According to DFT-HSE06, Pd_Zn in zincite (zinc(II) oxide) (charge 0, spin 1, about Cs symmetry, nucleus: Zn with 4 O at 1.96 to 1.99 Å, 3.12 Å from the atom with the most spin, mean of 2 alike) has a zinc-67 nuclear quadrupole coupling constant (NQCC) of -4.24 MHz, an EFG asymmetry parameter η of 0.81, a Voronoi spin population of the atom of 0.003 electrons, a local s-channel spin population (PAW-sphere projection) of -0.001 electrons, a p contribution to the site's PAW-sphere spin magnetisation of -0.001 electrons and a d-orbital spin population in the atom's PAW sphere of 0.003 electrons. According to DD-PBE0 on HSE06 geometries, Zn on Al's site next to Zn on Al's site in wurtzite AlN (P63mc) (charge -1, spin 1/2, about Cs symmetry, nucleus: Zn with 4 N at 1.99 to 2.04 Å, part of the defect, 2.03 Å from the atom with the most spin) has a zinc-67 nuclear quadrupole coupling constant (NQCC) of 20.1 MHz and a Voronoi spin population of the atom of 0.031 electrons.